First-principles data

Ta$_3$MoZn$_8$ (P3m1), neutral Zn vacancy defect (site 3 of 4), 36-atom cell, from the pure elements by HSE06 (remark: doubtful: it includes the strain energy of another functional's geometry) => formation energy 1.94 eV
GaAlAsSb (P-4m2), neutral Al vacancy (next to 4 Sb), 32-atom cell, from the pure elements by r²SCAN+D3(BJ)-ATM (remark: doubtful) => formation energy 2.56 eV
NaAg$_3$HfS$_4$ (P-43m), neutral Na vacancy defect, 36-atom cell, from the pure elements by LDA (remark: doubtful: it includes the strain energy of another functional's geometry) => formation energy 2.89 eV
Pd5Au2Ag (Pbam), neutral Pd vacancy (site 3 of 3), 32-atom cell, from the pure elements by r2SCAN => formation energy 1.13 eV
Ga$_4$Al$_3$As$_6$Sb (Cm), neutral As-on-Al antisite defect (site 1 of 3), 56-atom cell, from the pure elements by mBEEF (remark: doubtful: it includes the strain energy of another functional's geometry) => formation energy 2.44 eV
Sc$_2$In$_3$ (P4/m), neutral In vacancy defect (next to 8 In and 4 Sc), 30-atom cell, Sc-rich by PBEsol => formation energy 0.22 eV
SrPt$_2$O$_6$ (P-31m), neutral O vacancy defect, 27-atom cell, from the pure elements by PBEsol => formation energy 2.01 eV
PbSnS2 (C2/m), neutral Sn vacancy (site 3 of 3), 48-atom cell, from the pure elements by MACE-MPA-0 (machine-learned potential) => formation energy 0.52 eV
YGa$_6$ (P4/nbm), neutral Y-on-Ga antisite defect (5-fold site), 28-atom cell, Ga-rich by r²SCAN+rVV10+SOC (remark: doubtful) => formation energy 3.70 eV
ordered Cd$_{0.625}$Zn$_{0.375}$S$_{0.875}$Se$_{0.125}$ (P3m1), neutral S vacancy defect (site 6 of 7), 48-atom cell, from the pure elements by PBEsol => formation energy 2.41 eV
Sc4InAl2N7 (Cm), neutral Sc vacancy (site 2 of 4), 42-atom cell, from the pure elements by r2SCAN => formation energy 9.54 eV
TlIn$_4$I$_5$ (C2/m), neutral In vacancy defect (site 2 of 2), 30-atom cell, from the pure elements by PET-OMAD-S (machine-learned potential) => formation energy -0.10 eV
ordered In$_{2.5}$Ga$_{0.5}$N$_2$As (Cm), neutral Ga self-interstitial, 24-atom cell, from the pure elements by PBEsol (remark: doubtful: it relaxed to a cell whose proportions differ from the given one's by over 8%) => formation energy 2.24 eV
RbCl$_2$ (I4/mmm), neutral Rb vacancy defect, 30-atom cell, Rb-rich by PBEsol => formation energy 4.98 eV
Fe$_4$PtPd$_3$ (Pmma), neutral Pt-on-Pd antisite defect (site 3 of 3), 32-atom cell, from the pure elements by PBEsol => formation energy -0.33 eV
Zr2MoSi6 (C222), neutral Si vacancy (next to 3 Mo, 5 Si and 2 Zr), 36-atom cell, from the pure elements by PET-MAD-S 1.6 (machine-learned potential) => formation energy 1.35 eV
Sr$_8$AuAs$_5$ (I-4), neutral As self-interstitial, 28-atom cell, from the pure elements by MACE-MPA-0+D3(BJ) (machine-learned potential) => formation energy -0.07 eV
Mg2PtPd3 (Cmmm), neutral B interstitial, 36-atom cell, from the pure elements by PBEsol => formation energy 0.63 eV
TiW$_3$ (Fm-3m), neutral Ti-on-W antisite defect (next to 8 W), 32-atom cell, W-rich by r²SCAN+SOC => formation energy 0.83 eV
ordered Hf$_{0.75}$Zr$_{0.25}$SSe (P2/m), neutral Se vacancy defect (next to 1 Hf and 2 Zr), 24-atom cell, from the pure elements by r²SCAN+rVV10 (remark: doubtful: it includes the strain energy of another functional's geometry) => formation energy 3.79 eV
Ni$_3$Au$_2$CuSn$_6$ (P-31m), neutral Au self-interstitial, 36-atom cell, from the pure elements by BEEF-vdW (remark: doubtful: it includes the strain energy of another functional's geometry) => formation energy 0.68 eV
La$_4$IrPdTe$_2$ (P2/m), neutral C at an interstitial site, 32-atom cell, from the pure elements by PET-OMat-S (machine-learned potential) => formation energy 1.71 eV
LaSnSe (P4/nmm), neutral La vacancy defect, 24-atom cell, from the pure elements by r2SCAN => formation energy 5.51 eV
Ca$_5$Ag (C2/m), neutral Ag vacancy defect, 36-atom cell, Ca-rich by r2SCAN => formation energy 0.40 eV
GeSb$_4$S$_7$ (P-3m1), neutral S vacancy defect (site 1 of 4), 36-atom cell, from the pure elements by HSE06 (remark: doubtful: it includes the strain energy of another functional's geometry) => formation energy 0.66 eV
Pb5SnS2Te4 (Pm), neutral S-on-Te antisite (site 1 of 4), 24-atom cell, from the pure elements by LDA (remark: doubtful: it includes the strain energy of another functional's geometry) => formation energy -0.05 eV
Ag12GaSn3 (P4/mmm), neutral Ag vacancy (site 1 of 5), 32-atom cell, from the pure elements by r²SCAN+SOC (remark: doubtful: it includes the strain energy of another functional's geometry) => formation energy 0.73 eV
HfTa$_2$Pt$_2$S$_{10}$ (P-1), neutral Hf self-interstitial, 30-atom cell, from the pure elements by r²SCAN+D3(BJ) => formation energy -2.79 eV
SrTe$_2$ (Pnma), neutral Sr vacancy defect, 24-atom cell, Sr-rich by LDA (remark: doubtful: it includes the strain energy of another functional's geometry) => formation energy 5.42 eV
Al8As7Sb (Cm), neutral Al interstitial, 48-atom cell, from the pure elements by LDA (remark: doubtful: it includes the strain energy of another functional's geometry) => formation energy 2.65 eV
InTe (Fm-3m), neutral In-on-Te antisite defect, 32-atom cell, In-rich by MACE-MPA-0 (machine-learned potential) => formation energy 0.03 eV
RhPd$_3$Ge$_4$ (Pm), neutral Ge vacancy defect (site 2 of 4), 32-atom cell, from the pure elements by rev-vdW-DF2 (remark: doubtful: it includes the strain energy of another functional's geometry) => formation energy 1.73 eV